At the DFT (PBEsol) level, TaHfN2 in P-6m2, #187 (on the lattice of HfMoN2) shows a mean distance to the nearest neighbour of 2.187 Å and a mean distance from the Ta site to its 6 nearest neighbours of 2.172 Å.
At the DFT (PBEsol) level, LaRbO2 in R-3m, #166 (on the lattice of KLaO2) shows a mean distance to the nearest neighbour of 2.536 Å and a mean distance from the Rb site to its 6 nearest neighbours of 2.879 Å.